Formula & System & Functional & Mean distance to the nearest neighbour [Å] & Distance between the film's outermost nuclei [Å] & Shortest distance between two atoms [Å] \\
\hline
phenacite-type germanium nitride (0001) & 7.7 Å thick film & PBEsol & 1.798 & 6.851 & 1.728 \\